| Compound | System | Functional | Remark | Result |
|---|---|---|---|---|
| gaseous Ru(allyl)(CO)3 | name: (allyl)tricarbonylruthenium | G0W0@ωB97X-D3(BJ)//ωB97X-D3(BJ) | not checked against measurements | binding energy of occupied level 13 (counted from the highest, with levels of like energy grouped) 16.6 eV; binding energy of occupied level 14 (counted from the highest, with levels of like energy grouped) 18.7 eV; binding energy of occupied level 15 (counted from the highest, with levels of like energy grouped) 18.9 eV; binding energy of occupied level 16 (counted from the highest, with levels of like energy grouped) 22.0 eV; binding energy of occupied level 17 (counted from the highest, with levels of like energy grouped) 25.5 eV; binding energy of occupied level 18 (counted from the highest, with levels of like energy grouped) 34.6 eV |
| gaseous HfCp2F | name: bis(cyclopentadienyl)fluorohafnium | G0W0@ωB97X-D3(BJ)//ωB97X-D3(BJ) | not checked against measurements | binding energy of occupied level 13 (counted from the highest, with levels of like energy grouped) 14.1 eV; binding energy of occupied level 14 (counted from the highest, with levels of like energy grouped) 17.6 eV; binding energy of occupied level 15 (counted from the highest, with levels of like energy grouped) 18.1 eV; binding energy of occupied level 16 (counted from the highest, with levels of like energy grouped) 22.6 eV; binding energy of occupied level 17 (counted from the highest, with levels of like energy grouped) 27.0 eV; binding energy of occupied level 18 (counted from the highest, with levels of like energy grouped) 33.5 eV |
| gaseous SiMe3(iBu) | name: isobutyltrimethylsilane | G0W0@ωB97X-D3(BJ)//ωB97X-D3(BJ) | - | binding energy of occupied level 13 (counted from the highest, with levels of like energy grouped) 18.7 eV |
| gaseous Mo(MeCp) | name: (methylcyclopentadienyl)molybdenum | G0W0@ωB97X-D3(BJ)//ωB97X-D3(BJ) | not checked against measurements | binding energy of occupied level 13 (counted from the highest, with levels of like energy grouped) 13.5 eV; binding energy of occupied level 14 (counted from the highest, with levels of like energy grouped) 14.4 eV; binding energy of occupied level 15 (counted from the highest, with levels of like energy grouped) 14.4 eV; binding energy of occupied level 16 (counted from the highest, with levels of like energy grouped) 16.5 eV; binding energy of occupied level 17 (counted from the highest, with levels of like energy grouped) 17.4 eV; binding energy of occupied level 18 (counted from the highest, with levels of like energy grouped) 17.8 eV |